gaseous Ir(C5Me5)(C2H4), name: (ethylene)(pentamethylcyclopentadienyl)iridium / r²SCAN-D4//ωB97X-D3(BJ) (remark: not checked against measurements) / IP_vert: 6.36 eV / first adiabatic ionization energy: 6.00 eV / EA_v: 0.33 eV / adiabatic electron affinity (EA_a): 0.65 eV / negative-ion vertical detachment energy: 0.79 eV
gaseous RuCp(SiH3)(CO), name: carbonyl(cyclopentadienyl)(silyl)ruthenium / PBE0-D3(BJ)//ωB97X-D3(BJ) (remark: not checked against measurements) / IP_vert: 7.87 eV / first adiabatic ionization energy: 7.19 eV / EA_v: 0.59 eV / AEA with rearrangement upon electron attachment: 1.33 eV / vertical electron detachment energy of the rearranged anion: 2.25 eV
gaseous Ir(acac)3, name: tris(acetylacetonato)iridium / r²SCAN-D4//ωB97X-D3(BJ) (remark: not checked against measurements) / IP_vert: 6.44 eV / first adiabatic ionization energy: 6.32 eV
gaseous MoO2F, name: fluorodioxomolybdenum / r²SCAN-D4//ωB97X-D3(BJ) (remark: not checked against measurements) / IP_vert: 9.75 eV / first adiabatic ionization energy: 9.47 eV / EA_v: 1.78 eV / adiabatic electron affinity (EA_a): 2.07 eV / negative-ion vertical detachment energy: 2.18 eV
gaseous AlMe(NCO), name: (isocyanato)(methyl)aluminium / PBE0-D3(BJ)//ωB97X-D3(BJ) (remark: not checked against measurements) / IP_vert: 7.80 eV / first adiabatic ionization energy: 6.91 eV / EA_v: 1.07 eV / adiabatic electron affinity (EA_a): 1.44 eV / negative-ion vertical detachment energy: 1.79 eV
gaseous GeS, name: germanium monosulfide / B2GP-PLYP-D3(BJ)//ωB97X-D3(BJ) / IP_vert: 10.25 eV
gaseous SiH3(SiMe3), name: (trimethylsilyl)silane / r²SCAN-D4//ωB97X-D3(BJ) (remark: this method's mean absolute error is over its lab check's limit) / IP_vert: 9.24 eV
gaseous CF3CH2OH, name: 2,2,2-trifluoroethanol / CCSD(T)//ωB97X-D3(BJ) / IP_vert: 11.90 eV / first adiabatic ionization energy: 11.18 eV
gaseous AlH2(OtBu), name: (tert-butoxo)dihydridoaluminium / ωB97M-V//ωB97X-D3(BJ) (remark: not checked against measurements) / IP_vert: 10.01 eV / first adiabatic ionization energy: 9.28 eV
gaseous RuCp(CO), name: carbonyl(cyclopentadienyl)ruthenium / B2GP-PLYP-D3(BJ)//ωB97X-D3(BJ) (remark: not checked against measurements) / IP_vert: 6.52 eV / first adiabatic ionization energy: 6.37 eV / EA_v: 1.10 eV / adiabatic electron affinity (EA_a): 1.39 eV
gaseous SiF3O, name: trifluorosiloxy radical / PBE0-D3(BJ)//ωB97X-D3(BJ) (remark: not checked against measurements) / IP_vert: 13.49 eV / EA_v: 3.53 eV / adiabatic electron affinity (EA_a): 4.29 eV / negative-ion vertical detachment energy: 5.04 eV
gaseous MoMeCl3, name: trichloro(methyl)molybdenum / CCSD(T)//ωB97X-D3(BJ) (remark: not checked against measurements) / IP_vert: 8.56 eV / first adiabatic ionization energy: 8.43 eV / EA_v: 1.58 eV / adiabatic electron affinity (EA_a): 2.38 eV / negative-ion vertical detachment energy: 3.02 eV